Simulation summary

interstitial Na atom in the vicinity of the SiO2/Si3N4 interface, 4.4 Å from interface 2 in a-Si3N4, bonded to 4 N for q = +1 and to 4 N for q = -1 | HISS (remark: one site in one model; the same calculation in HSE06 missed its lab check) | transition level above valence band of amorphous Si3N4 (+1/-1): 2.80 eV